Calculated properties

Calculations on the (20-5) surface plane of NaCu3Sb2 (C2/m) with r2SCAN meta-GGA yield an electron work function of 3.82 eV.

Calculations on CdAu2SnTe2Se2 (C2) with a search for surface states (r²SCAN+rVV10) yield a calculated intrusion of empty surface bands into the bulk gap of 0.02 eV, a calculated energy by which filled surface states extend into the bandgap of 0.08 eV and a calculated energy range of the band gap covered by surface states of 0.09 eV.